Within r²SCAN, Zr8O2N (space group No. 164) is found to have a formation energy per atom of -1.4 eV/atom. Within r²SCAN, InPtMg2 (space group No. 194) is found to have a formation energy per atom of -0.6 eV/atom. GaZn6RhSb8 (space group No. 1) was studied in r2SCAN+rVV10, where its formation energy per atom equals 0.0 eV/atom. Ta3AlN4 (space group No. 194) was studied in GGA-PBEsol, where its formation energy per atom equals -1.2 eV/atom. Be24Zn7GeTe32 (space group No. 160) was studied in r2SCANh, where its formation energy per atom equals -0.5 eV/atom. Within r²SCAN, Cu2Fe13Si4 (space group No. 63) is found to have a formation energy per atom of -0.1 eV/atom. SnZnN2 (space group No. 157) was studied in r2SCAN+rVV10, where its formation energy per atom equals -0.1 eV/atom. InNb2Ta2C2 (space group No. 164) (treated as non-magnetic) was studied in r²SCAN, where its formation energy per atom equals -0.6 eV/atom.